Simulation summary

| compound | symmetry | system | method | remark | result |
|---|---|---|---|---|---|
| Bi4Ta2O11 | P-1 | interstitial O, in the growth that favours it most | r2SCAN with HSE06 band edges | further charges may be stable | defect formation energy at the valence band maximum (q = +2) 0.70 eV; defect formation energy at the valence band maximum (q = 0) 2.77 eV; defect formation energy at the valence band maximum (q = -1) 3.49 eV; defect formation energy at the valence band maximum (q = -2) 4.58 eV |
| Ca3VN3 | Cmcm | (110) surface, ending in Ca over N and Ca | r²SCAN | - | surface energy γ 1.42 J/m2 |